Cl on S's site in free-standing monolayer 2H-MoS2 | rev-vdW-DF2 (remark: a lower bound, as the guest's own compounds aren't counted; not checked against measurements) | E_form of the neutral defect, Mo-rich, Cl reference: Cl2 gas: -0.20 eV | E_form of the neutral defect, S-rich, Cl reference: Cl2 gas: 1.14 eV
an adatom of Sb on free-standing monolayer 2H-WSe2 | HSE (remark: not checked against measurements) | neutral defect formation energy relative to bulk Sb: 2.46 eV